Calculations on Pb4AgRb3 in Pmmn, #59 (elements: metals) with r2SCAN meta-GGA yield a ΔE for the lowest-energy site swap of two unlike atoms of 1.09 eV.
Calculations on AgCO2 in P21/c, #14 with r2SCAN meta-GGA yield a heat of formation of -0.8 eV atom⁻¹. In the lab, AgCO2 (P21/c) shows a formation enthalpy of -669 kJ/mol for Ag2C2O4.
With r2SCAN meta-GGA, we obtain for ZnNi6Fe3 (101) in P21/m, #11 an E_vac − EF of 4.3 eV.
Calculations on rock-salt SrO (non-spin-polarized) with r2SCAN meta-GGA yield a theoretical density of 5.01 g/cm^3 and an energy of cohesion of 5.29 eV atom⁻¹. As measured, SrO (Fm-3m) has a cohesive energy of 239.8 kcal/mol (atomization energy per formula unit). As measured, SrO (cubic, Fm-3m) has a density of 5.1 g/cm³ (298 K).
With HSE06 hybrid DFT, we obtain for Ga4CaSrO8 in P21/c, #14 a cell volume per atom of 14 Å3/atom.
With PBE0, we obtain for B1 MgO a computed min. direct gap of 7.30 eV, a theoretical density of 3.61 g/cm^3 and an E_compound − E_competing phases of -1512 meV per atom. As measured, MgO (Fm-3m) has a band gap of 7.8 eV (direct) and a density of 3.58 g/cm³ (magnesia).
With r2SCAN meta-GGA, we obtain for Pt3Er5 in P63/mcm, #193 a heat of formation of -1.1 eV atom⁻¹.
With r2SCAN meta-GGA, we obtain for Tb3Al in Pm-3m a theoretical density of 7.75 g/cm^3, an E_compound − E_competing phases of 36 meV per atom and a D(EF) of 0.96 per eV per atom.
With r2SCAN+U, we obtain for Mn4Sr7O15 in P21/c, #14 (element: O) an E_f(V_O) at the surface of 3.22 eV.
Calculations on Mg3Na2F8 (100) in C2/m, #12 (atoms: as cut) with HSE06, as a correction to r2SCAN+rVV10 yield an IP_HSE06 of 7.19 eV and an E_vac − EC (HSE06) of -1.96 eV.
Calculations on ZrSc3N3 in I-43m, #217 with r2SCAN meta-GGA yield a modulus of elasticity in shear of 115 GPa and a Young's modulus of 280 GPa.
Calculations on MnCeRb2O4 in P2/m, #10 with r2SCAN+U yield a heat of formation of -2.4 eV atom⁻¹.
With r2SCAN meta-GGA, we obtain for Mo2Sc5 in I4/mmm, #139 (remark: the magnetic order is undecided) a max. atomic moment of 0.60 μB, a magnetization of 0.00 T, a magnitude of the spin polarization at the Fermi level of 0.00 % and a lowest energy among non-FM spin configurations, referenced to FM of -1 meV per magnetic atom.
Calculations on Cu2CdSiTe2Se2 in C2 with r2SCAN meta-GGA yield a heat of formation of -0.3 eV atom⁻¹.
With r2SCAN meta-GGA, we obtain for RuNiNd2 (100) in P21/m, #11 (non-spin-polarized) an E_vac − EF of 2.6 eV.
With r2SCAN meta-GGA, we obtain for GaHg2CuTe4 in I-4, #82 a total magnetic moment per atom of 0.0 μB/atom.
With r2SCAN meta-GGA, we obtain for PdY3 (110) in Pnma, #62 a surface formation energy of 1.1 J/m^2.
Calculations on AgS2 in Pa-3, #205 (element: S, hole: whole) with HSE06, with a whole hole yield a first inflection point of the S K-edge (HSE06) of 2467.1 eV, a photon energy of the first S K-edge NEXAFS peak at the HSE06 level of 2469.7 eV, a HSE06 absorption cross section at the first S K-edge peak of 0.22 Mb and a S K-edge XAS energy at maximum intensity, E_max (HSE06) of 2469.7 eV.
Calculations on ZnSiF6 in R-3 with r2SCAN+rVV10 yield a cell volume per atom of 11 Å3/atom.
Calculations on Y2O4 in C2/m, #12 with an estimate of Ce³⁺'s light (r2SCAN+U ΔSCF and a learned potential's force constants, scaled to measurement) yield an estimated Eem (Ce³⁺, 5d→4f) of 2.51 eV.
With r2SCAN+U+rVV10, we obtain for Mn3PdO8 in R-3m a layer exfoliation energy of 22.35 meV/Å².
Calculations on CoBiO3 in Pnma, #62 with r2SCAN+rVV10 yield a modulus of elasticity in shear of 91 GPa and a Young's modulus of 239 GPa.
With r2SCAN+D3, we obtain for As2Te2S in R-3m (orbitals: As S Te) a relative Te-p weight at the conduction band edge of the isolated layer of 24 %.
Calculations on a neutral O monovacancy in BaAl2O7B2 in R32, #155 with r2SCAN meta-GGA yield a change in net magnetic moment per vacancy of 0.00 μB.